First-principles data

initially bare Cu(111), after adding 9.1 Cl per nm², one impact of a neutral 50 eV Ar atom, incident along the normal, aimed at a point 0.1 Å from the middle of the widest gap between the top atoms, on a line that passes 0.09 Å from Cu 0.5 Å below the top and 1.39 Å from Cu 2.5 Å below the top, slab at 0 K / r²SCAN (remark: not checked against measurements; the pseudopotentials make the closest collision's repulsion too high; collision chains can meet their periodic images in this cell; one trajectory, not a mean) / total-energy difference, final state (relaxed slab, departed species at rest) minus initial state (undisturbed slab, free projectile): 4.07 eV